First-principles data

We ran SG4 on Ni2CuTe4S2 (Cm) (remark: doubtful: it includes the strain energy of another functional's geometry) and found that its mixing enthalpy with respect to C2/m Ni2CuTe6 and C2/m Ni2CuS6 is 22.50 meV atom⁻¹.
When CuNi2Te2S4 (#8) is calculated with LDA (remark: doubtful: it includes the strain energy of another functional's geometry), the mixing enthalpy with respect to C2/m Ni2CuTe6 and C2/m Ni2CuS6 is 36.25 meV atom⁻¹.